DFT results

Be₂Ge₂As₃P in C2, #5 by r2SCAN shifted to the HSE06 gap → theoretical absorption edge offset above Eg 1.16 eV, photon energy at which the direct absorption coefficient reaches 10 μm⁻¹ 2.66 eV, direct absorption coefficient at 589 nm 0.047 per μm, ideal solar cell efficiency for a 0.5 μm thick absorber with direct absorption only 6.9 %